First-principles data

| Formula | Space group | Functional | Magnetic moment per atom [μ_B/atom] |
|---|---|---|---|
| AgSbTe2 (silver antimony telluride) | I-42d, No. 122 | r2SCAN+rVV10 | 0.00 |